NaI (space group Fm-3m), (100) surface; r²SCAN+rVV10; valence band maximum below the vacuum level: 6.20 eV [measured: NaI (Fm-3m): ionisation energy = 7.26 eV (photoelectric threshold)]
Ti$_4$La$_4$CaO$_{15}$(0001) (space group P-3c1); r2SCAN; valence band maximum below the vacuum level: 5.45 eV
α-BeH2 (space group Ibam), (110) surface; r2SCAN; valence band maximum below the vacuum level: 7.68 eV